At the r²SCAN+rVV10 level, Ag1 Hf1 K1 Se1 Te2 [P21/m, No. 11] shows a formation energy of -1.04 eV per atom.
According to r2SCAN meta-GGA, Cu1 Ge1 Sc1 [P-62m, No. 189] has a formation energy of -0.71 eV per atom.
At the HSE06 hybrid DFT level, S on F's site in SrMgF4 [Cmc21] (site 4a at 0 0.08 0.57) (remark: further charges may be stable) shows a transition level above valence band (+3/+1) of 2.60 eV, a transition level below conduction band (+3/+1) of 6.52 eV, a transition level above valence band (+1/0) of 3.79 eV, a transition level below conduction band (+1/0) of 5.33 eV, a transition level above valence band (0/-1) of 4.44 eV and a transition level below conduction band (0/-1) of 4.68 eV.
According to r²SCAN+rVV10 with HSE06 band edges, Sn on In's site in InAlAs2 [R3m] has a transition level above valence band (+1/0) of 1.37 eV and a transition level below conduction band (+1/0) of 0.01 eV.
At the r2SCAN meta-GGA level, Ag2 Sn2 Sr1(001) [I4/mmm, No. 139] (half a layer of Ag termination above Sn) shows a work function of 4.29 eV.
At the r2SCAN meta-GGA level, a random solid solution of Cu0.746Pt0.254 [Fm-3m, No. 225] shows a mixing energy of -103.7 meV/atom, an interaction parameter of -0.547 eV per shared site, a density of 12.8 g/cm³ and a volume above Vegard's law of 1.9 %.
At the r2SCAN meta-GGA level, hexagonal Li2O2(10-12) [P63/mmc, No. 194] (O termination above Li) shows a filled surface states above valence top of 0.92 eV and a tensile surface stress averaged over directions of -0.2 N/m.
According to r2SCAN meta-GGA, a random solid solution of Al0.633Mn0.367As [F-43m, No. 216] has a mean sizes of spin moments in atomic spheres (Mn) of 3.90 μB and a mean sizes of spin moments in atomic spheres (As) of 0.09 μB.
According to r²SCAN with HSE06 band edges, antimony at the germanium position in Cu2 Ge1 Se4 Sr1 [Ama2, No. 40] has a zero phonon line (electron capture at charge +1) of 0.96 eV, a relaxation energy (electron capture at charge +1) of 0.26 eV, a mean phonon energy (electron capture at charge +1) of 19 meV, a lower bound on the Huang Rhys factor (electron capture at charge +1) of 13.8, a classical barrier to nonradiative capture (electron capture at charge +1) of 0.47 eV and an emission peak if radiative (electron capture at charge +1) of 0.70 eV.
At the r2SCAN meta-GGA level, the (001) surface of HfZrO4 [P-1] (ending in O over O and Zr) shows an outer atoms move out from slab middle (O) of -0.14 Å.
According to HSE06 hybrid DFT, magnesium at the gallium position in ordered Sc0.25Ga0.75N [Cm, No. 8] (Wyck. 2a, frac. coords. 0.24 0 0.9) has an emission width at 300 K (electron capture at charge 0) of 0.51 eV.
At the HSE06 hybrid DFT level, interstitial tantalum (Ta_i) diffusion in α-quartz GeO2 [P3121, No. 152] (q = +5) (remark: r2SCAN's barrier changed by +0.38 eV from the smaller supercell to the larger, so it may not be converged in the cell's size) shows a migration barrier (in all three dimensions) of 1.96 eV.
At the r2SCAN meta-GGA level, Ag1 Mo1 O6 P1(001) [P21/c, No. 14] (Ag (out of AgO2) termination above half a layer of O, O, 2 O (out of AgO2) and AgMo2OP) shows a surface energy of 0.44 J/m².
At the r2SCAN meta-GGA level, Hf2 N4 Zr1(011) [Cmcm, No. 63] (N termination above N, Hf, N, Zr and Hf) shows a surface energy of 1.93 J/m².
At the r²SCAN+rVV10 level, Cs2 Mn3 Te4(001) [Ibam, No. 72] (half a layer of Cs termination above 2 Te, from the bulk band edges) shows an electron affinity of 0.49 eV.
At the r²SCAN+rVV10 level, a random solid solution of Sn0.619W0.381S2 [P-3m1, No. 164] shows a mean nearest neighbour distances (Sn–S) of 2.58 Å and a mean nearest neighbour distances (W–S) of 2.45 Å.
According to r²SCAN with HSE06 band edges, the copper interstitial in B2O3-II (defect formation energy minimized over growth conditions) (remark: further charges may be stable) has a formation energy with Fermi level in mid gap of 4.59 eV.
According to r²SCAN with HSE06 band edges, fluorine at the oxygen position in Br1 H1 K2 O1 [P21/m, No. 11] has an emission width at 300 K (hole capture at charge -1) of 0.71 eV.
At the DD-RSH-CAM level, tin at the indium position in ordered In1.75Ga0.25O3 [C2/c, No. 15] (4e (0, 0.71, 0.25)) shows a transition level above valence band (+1/0) of 3.73 eV and a transition level below conduction band (+1/0) of 0.02 eV.
According to r²SCAN+rVV10, Ge6 In1 Se8 [R-3, No. 148] has an exfoliation energy of 21.3 meV/Å², an exfoliation energy of 105 meV/atom, a layer states at Fermi level of 0.78 per eV per atom, a layer work function of 5.60 eV and a layer thickness between outermost nuclei of 3.01 Å.
At the r2SCAN meta-GGA level, Hg1 O2 Rb2(110) [I4/mmm, No. 139] (Hg1 O2 Rb2 termination above Hg1 O2 Rb2) shows a surface energy of 0.19 J/m².
At the HSE06 hybrid DFT level, the (101) surface of VO [Pmmn] (ending in VO over VO, from the bulk band edges) shows an ionization potential of 2.59 eV.
At the r2SCAN meta-GGA level, high-temperature hexagonal BaAl2O4(10-10) (Al2O termination above 2 O, from the bulk band edges) shows an electron affinity of 2.40 eV.
At the r2SCAN meta-GGA level, B1 Co2(210) [Pnma, No. 62] (B termination above Co) shows a work function of 5.04 eV.